First-principles data

crystal & symmetry & theory & E_f [eV per atom] & expt. \\
\hline
ZrO & Pm-3m & DFT (r2SCAN) & -2.68 & - \\
Li6TaTe4I3 & R3 & PBE0 & -1.01 & - \\
triclinic AcTa7O19 & P1, no. 1 & hybrid DFT (HSE06) & -3.02 & - \\
tetragonal LiNbN2 & I-42d, no. 122 & DFT (r2SCAN) & -1.05 & - \\
NaAuSb2 & Pna21 & hybrid DFT (HSE06) & -0.26 & - \\
monoclinic Ba6Fe4Ga2Si3O21 & P2, no. 3 & r2SCAN+U & -2.70 & - \\
monoclinic LiErMgWN4 & Pc, no. 7 & DFT (r2SCAN) & -1.21 & - \\
monoclinic TlNbI3Br2Cl & Cc, no. 9 & r2SCAN+rVV10 & -0.87 & - \\
cubic HfTi3Ir4Sn4 & P-43m, no. 215 & DFT (r2SCAN) & -0.69 & - \\
cubic PdZnAs & F-43m, no. 216 & DFT (r2SCAN) & -0.30 & - \\
orthorhombic Cu3Si & Pmmn, no. 59 & DFT (r2SCAN) & -0.06 & Cu3Si (phase not stated): formation enthalpy -13.6 kJ/mol \\
cubic Mn3Si & Pm-3m, no. 221 & DFT (r2SCAN) & -0.23 & Mn3Si (Fm-3m): formation enthalpy -25.6 kcal/mol (298 K) \\